Computed values

1. CaAl3 (Pmmn): DFT (r2SCAN) mean Bader basin volume V_Bader of Ca 15.1 Å³, mean Bader basin volume V_Bader of Al 23.4 Å³
2. Pt3Rh3Zr2 (Pmmm, no. 47): DFT (r2SCAN) mean Bader basin volume V_Bader of Zr 11.6 Å³, mean Bader basin volume V_Bader of Rh 15.9 Å³, mean Bader basin volume V_Bader of Pt 18.2 Å³
3. As2Pd2Sr (I4/mmm, no. 139): DFT (r2SCAN) mean Bader basin volume V_Bader of Sr 18.2 Å³, mean Bader basin volume V_Bader of Pd 19.5 Å³, mean Bader basin volume V_Bader of As 21.1 Å³
4. AuBaNSr (Cmcm, no. 63): r2SCAN+rVV10 mean Bader basin volume V_Bader of Ba 26.2 Å³, mean Bader basin volume V_Bader of Sr 19.8 Å³, mean Bader basin volume V_Bader of Au 33.4 Å³, mean Bader basin volume V_Bader of N 20.4 Å³
5. MnNi12Cu3 (P4/mmm): DFT (r2SCAN) mean Bader basin volume V_Bader of Mn 9.9 Å³, mean Bader basin volume V_Bader of Ni 11.0 Å³, mean Bader basin volume V_Bader of Cu 10.5 Å³
6. B2Ir5Mg2Sn (P4/mbm, no. 127): DFT (r2SCAN) mean Bader basin volume V_Bader of Mg 5.3 Å³, mean Bader basin volume V_Bader of Ir 20.0 Å³, mean Bader basin volume V_Bader of Sn 13.8 Å³, mean Bader basin volume V_Bader of B 6.4 Å³
7. GaLiP2Sr (C2/m, no. 12): DFT (r2SCAN) mean Bader basin volume V_Bader of Li 3.3 Å³, mean Bader basin volume V_Bader of Sr 20.1 Å³, mean Bader basin volume V_Bader of Ga 15.5 Å³, mean Bader basin volume V_Bader of P 33.0 Å³
8. C2H6Te2 (C2/c, no. 15): r2SCAN+rVV10 mean Bader basin volume V_Bader of C 12.3 Å³, mean Bader basin volume V_Bader of H 6.3 Å³, mean Bader basin volume V_Bader of Te 38.1 Å³
9. Fe2TiTe3 (P21/m): r2SCAN+rVV10 mean Bader basin volume V_Bader of Fe 13.9 Å³, mean Bader basin volume V_Bader of Ti 11.1 Å³, mean Bader basin volume V_Bader of Te 35.8 Å³
10. C3Ga3Mo4Zr2 (C2/c, no. 15): DFT (r2SCAN) mean Bader basin volume V_Bader of Zr 14.1 Å³, mean Bader basin volume V_Bader of Mo 14.1 Å³, mean Bader basin volume V_Bader of Ga 17.9 Å³, mean Bader basin volume V_Bader of C 10.3 Å³
11. Ga6Ni4Sr (P-6m2, no. 187): DFT (r2SCAN) mean Bader basin volume V_Bader of Sr 17.2 Å³, mean Bader basin volume V_Bader of Ni 14.4 Å³, mean Bader basin volume V_Bader of Ga 15.2 Å³
12. Ni2P4Zr9 (P4/mbm, no. 127): DFT (r2SCAN) mean Bader basin volume V_Bader of Zr 16.8 Å³, mean Bader basin volume V_Bader of Ni 16.2 Å³, mean Bader basin volume V_Bader of P 21.1 Å³